Simulation summary

DFT-r2SCAN run on a-InZnO (In:Zn = 1:1), In atom (with a share of the trapped electrons; neighbours O at 2.13, 2.18, 2.18 and 2.31 Å; nearest metal In at 2.78 Å; 2.52 Å from the defect) at interstitial H (charge -1; as a hydroxyl; nearest metals In at 2.5 Å, In at 2.5 Å, In at 2.7 Å, Zn at 2.8 Å and In at 2.9 Å) (remark: a learned potential made the glass; it may ionize in a larger cell; metals trap two of the electrons, and in HSE06 such forms are almost never as stable as charge +1) finished: change in atomic-sphere s occupancy Δn_s (same atom, with the defect minus without) = 0.16